Q: What does GFN1-xTB (tight binding) give for a 2D sheet of W₂Se₃S?
A: The calculated bandgap is 2.08 eV.